Q: What does MACE-MPA-0 (machine-learned potential) give for hexagonal ZnCdMgTe3 [#186]?
A: The mean atomic volume is 33.8 Å3/atom.

Q: What does PBEsol give for monoclinic Zn2Cd3Te5 [#8] (under biaxial strain of +1.6% in the (100) plane)?
A: The E(ε) − E(0) is 3.372 meV atom⁻¹ and the average in-plane stress (σ_xx + σ_yy)/2 (tensile > 0) is 1.131 GPa.